| crystal | space group | system | functional | remark | result |
|---|---|---|---|---|---|
| Cs2KNaOI2 | Immm | - | DFT-LDA | - | effective mass of electrons 0.33 m0 |
| Sr2SI2 | P-3m1 | - | vdW-DF2 | - | lowest q = 0 optical phonon frequency ν_opt (minus sign if imaginary) 42.81 1/cm |
| CsMgAgTe2 | Cmme | - | r2SCAN+D3(BJ) | - | lowest q = 0 optical phonon frequency ν_opt (minus sign if imaginary) -25.99 1/cm; average high-frequency dielectric constant 5.047; isotropically averaged refractive index n(λ → ∞) 2.247 |
| wurtzite magnesium selenide | P6_3mc | - | DFT-LDA | - | average volume per atom 25.3 Å^3/atom |
| ZrPtPb | F-43m | - | PET-OMAD-S (machine-learned potential) | without LO-TO splitting | top zone-centre optical mode 173 1/cm |
| GaBr2I | P-1 | external pressure of 2 GPa | r2SCAN+D3(BJ) | - | cell parameter a 6.641 angstrom; lattice constant b 6.669 angstrom; lattice parameter c 7.380 angstrom; crystallographic density D_x 4.794 g/cc; average nearest-neighbor distance 2.358 angstrom |
| ordered Ba0.5Ca1.5IrAgN | Fmmm | - | MACE-MPA-0 (machine-learned potential) | - | formation energy per atom -0.46 eV atom⁻¹ |
| La3Cd2 | I4/mmm | - | HSE06 hybrid DFT | without LO-TO splitting | top zone-centre optical mode 102 1/cm |